Calculated properties

Formula & Space group & System & Functional & Remark & Result & experiment \\
\hline
(112̄0)-oriented trigonal CSi₃ surface & P3m1 & 8.4 Å film & MEAM (force field) & - & specific surface energy 1.88 J/m² & - \\
Ta2NbN3 & P-62c & Zr substituting for Ta (6-fold site), 1 in 12 & PBEsol & - & ΔE_sub -1.21 eV & - \\
monoclinic HfO₈Ti₂Zr & P2 & - & HSE06 & doubtful: it includes the strain energy of another functional's geometry & mixing energy relative to ZrTiO₄ and HfTiO₄ in the P2/c structure 0.183 meV atom⁻¹ & - \\
(110)-oriented B2 MnNi surface & Pm3̄m & 10.3 Å film & PBEsol & - & net magnetization 2.18 μ_B/atom & - \\
InSbTe3 & - & sheet & PBEsol & - & calculated band gap 0.26 eV & - \\
tetragonal C₃Hf₂NZr₂ & I4/mmm & - & PBEsol & - & average volume per atom 12.3 Å3/atom & - \\
(110)-oriented tetragonal MoNW surface & I4₁md & 7.5 Å film & WC & - & work function φ 4.34 eV & - \\
Si2CGe & P63mc & N substituting for C, 1 in 8 & r2SCAN & - & D(E) averaged from about 0.4 eV below to about 0.4 eV above EF 0.192 states/eV per atom & - \\
(110)-oriented alpha-Sn surface & - & 7.1 Å film, hydrogen-capped & LDA & - & excess energy per unit surface area vs. the bulk and free H₂ molecules 0.445 J/m² & - \\
wurtzite GaN & P6₃mc & - & r2SCAN & - & mean clamped-ion dielectric constant 5.586; long-wavelength refractive index n∞ averaged over polarisation directions 2.364 & electronic permittivity 5.35 (wurtzite, high-frequency), refractive index 2.29 (wurtzite, at 1240 nm) \\
(101̄0)-oriented trigonal N₂NbTa surface & P3̄m1 & 5.0 Å film & PBEsol & - & D(E) averaged from about 0.2 eV below to about 0.2 eV above EF 0.598 states/eV per atom & - \\
HNaS & - & (100)-oriented slab, about 11 Å thick (on the ordered crystal's own axes), with Ag for the outermost Na & LDA+SOC & - & calculated direct band gap 1.523 eV & - \\